compound, symmetry, case, functional, specific surface energy [J/m^2]
In₂S₃SeZn(001), #10, -, DFT (r2SCAN), 0.04
As₂Rb₂Sn(130), #72, -, r2SCAN+rVV10, 0.30
SSc₂Si(001), #141, -, DFT (r2SCAN), 0.83
CaLaMgTaO6, P21, (012) surface, DFT (r2SCAN), 1.47
Ge₆Hf₅Sc₅(100), #38, -, DFT (r2SCAN), 1.56
Ba4ZnO, Cmcm, (100) surface, DFT (r2SCAN), 0.28
ScTiN2, C2/m, (101) surface, DFT (r2SCAN), 1.45
S₂Sc₃Se(101̄2), #194, -, DFT (PBEsol), 0.96
GaRhY(101), #62, -, DFT (r2SCAN), 1.32
K2TbCl5, Pnma, (210) surface, DFT (r2SCAN), 0.22
GaHf₂NZr(130), #63, -, DFT (r2SCAN), 1.85
kappa-CoHf₉Mo₄(101̄3), -, no spin, DFT (r2SCAN), 2.32